Calculated properties

Calculations on the etch step *GaF + *NH + HF(g) + HF(g) → *GaF-F + *NH-H + HF(g) (HF splitting its H-F bond over GaF and NH, with a second HF as the proton's relay) on F/H-terminated GaN(10-10) (one F per surface Ga, one H per surface N) (lateral cell size: 0.99 nm²) with r²SCAN+rVV10 (remark: the saddle covers only a later part of the step) yield a vibrational zero-point correction to ΔE‡ with respect to the pre-reaction adsorption complex of -0.16 eV and a ZPE correction to the transition-state energy relative to the separated reactants of 0.00 eV.
With r²SCAN molecular dynamics, we obtain for the recoil ejection of O from the surface of reconstructed clean m-HfO2(001) surface (1.06 nm² slab at 0 K, O launched at 13.89 eV along the outward normal from 2.13 Å below the top atom, 4 bonds to substrate Hf, single run) an instantaneous restoring force experienced by O at time 4.23 fs of 4.17 eV/Å, an instantaneous restoring force experienced by O at time 8.79 fs of 4.11 eV/Å, an instantaneous restoring force experienced by O at time 12.97 fs of 3.88 eV/Å, an instantaneous restoring force experienced by O at time 18.6 fs of 4.90 eV/Å, an instantaneous restoring force experienced by O at time 25.14 fs of 2.65 eV/Å and an instantaneous restoring force experienced by O at time 31.26 fs of 2.80 eV/Å.
Calculations on an isolated pair of neutral Ta and Pb atoms (lowest electronic state found, positive if the Pb end is positive) with scalar-relativistic r²SCAN yield a dipole moment at R = 0.45 Å of -2.61 D, a dipole moment at R = 0.5 Å of -2.50 D, a dipole moment at R = 0.6 Å of -3.75 D, a dipole moment at R = 0.7 Å of -5.95 D, a dipole moment at R = 0.8 Å of -5.24 D and a dipole moment at R = 0.9 Å of -5.21 D.
Calculations on Cr on Si's site in TiSi2 in Fddd with PBEsol on r²SCAN geometries (remark: not checked against measurements) yield a solution energy of Cr relative to bulk Cr and bulk Si of 2.12 eV.
With RPBE//rev-vdW-DF2, we obtain for the reaction Ta(CH3OH)(CH3O)4(NH)* → Ta(CH3O)4(NH)* + CH3OH* on N-terminated ε-TaN(10-11) (remark: an earlier saddle may be higher; no saddle was found on the path) an energy barrier of the proposed pathway from the adsorbed reactant of 0.26 eV.
Calculations on dissociative ionization of gaseous Rh(SiH3)(CO)3 to Rh(SiH3)(CO)2⁺ + CO + 2e⁻ by electron impact with CCSD(T)//ωB97X-D3(BJ) (remark: not checked against measurements) yield an E_th (thermochemical, 0 K) of 9.24 eV.
Calculations on EtSH adsorbed on β-Si3N4(0001) with 6.0 Cl and 6.0 NH per nm² (molecular adsorption, coverage 0.67 nm⁻²) with r²SCAN+rVV10 yield a total Bader charge summed over the adsorbate atoms, net of nuclear charge of 0.00 e and an adsorption-induced change in vacuum level, ΔE_vac of 0.08 eV.
Calculations on one impact of a neutral 50 eV Ar atom on bare Mo(110) (incident along the normal, aimed at a point 0.1 Å from the middle of the widest gap between the top atoms, on a line that passes 1.56 Å from Mo at the top and 1.72 Å from Mo at the top, slab at 0 K, depths below the host's highest atom, negative above it) with r²SCAN molecular dynamics (remark: one trajectory, not a mean) yield a kinetic energy of the substrate at t = 27.9 fs of 4.76 eV, a kinetic energy of the substrate at t = 34.1 fs of 11.12 eV, a kinetic energy of the substrate at t = 38.5 fs of 18.32 eV, a kinetic energy of the substrate at t = 66.8 fs of 23.07 eV, a kinetic energy of the substrate at t = 123.9 fs of 11.53 eV and a kinetic energy of the substrate at t = 158.3 fs of 9.53 eV.
Calculations on Hf0.5Zr0.5O2 in space group Pca2₁ (No. 29) ((011)-oriented film at 0% epitaxial strain, biaxial, one Hf16Zr16O64 special quasirandom structure, uniform switching through the t-phase) with GGA-PBEsol (remark: the same calculation in r2SCAN+rVV10 missed its lab check; real films switch at far lower fields) yield a forward intrinsic coercive field (maximum-slope estimate from the switching path) of 13.9 MV/cm and an intrinsic coercive field from the maximum slope of the switching path, backward of 13.9 MV/cm.
With r²SCAN+rVV10, we obtain for W at an interstitial site in Bi3SbTe6 in R-3m (alloy with an ordered atomic arrangement) a nearest-neighbor W-Te distance (charge state +3) of 2.81 Å and a nearest-neighbor W-Sb distance (charge state +2) of 2.74 Å.
With HSE06 on r²SCAN geometries, we obtain for an O atom (bonded to 2 In and 1 Ga; 2.98 Å from the defect) at interstitial H (charge -1; as H on metal; nearest metals Ga at 1.5 Å, In at 2.5 Å, Ga at 2.6 Å, Ga at 3.1 Å and In at 3.4 Å) in amorphous In-Ga oxide (In:Ga = 2:1) (remark: such values missed their lab check; a learned potential made the glass; usually not the lowest form at this charge; includes a lasting rearrangement of the glass) a C_Q (e²qQ/h) of ¹⁷O of 5.37 MHz.
With r²SCAN ΔSCF on r²SCAN+rVV10 geometries, we obtain for a surface O atom (bonded to H and Zr, and to Mo of the adsorbate; 0.2 Å above the adsorbate-free surface's top heavy atom) beside intact adsorbed MoOCl4 on hydroxylated monoclinic ZrO2(-111) surface (4.5 bridging OH/nm²) (coverage 0.75 × 10¹⁴ cm⁻²) (remark: its lab check passed, but had no case like this; a bond of the surface opens) an O 1s BE (vs. E_vac of the adsorbate-free surface, one-point calibration to experiment) of 536.41 eV, an E_B(O 1s) − E_B(substrate O 1s) of 1.75 eV, an O 1s XPS shift due to initial-state effects, measured from the substrate's own peak of 1.24 eV and a relaxation contribution to the O 1s chemical shift with respect to the substrate peak of 0.51 eV.